formula	theory	shortest nearest-neighbour distance across the interface [angstrom]	dipole-induced potential shift at the interface [eV]
Ag(111)/Bi₄O₇(110)	r2SCAN+rVV10	2.18	0.565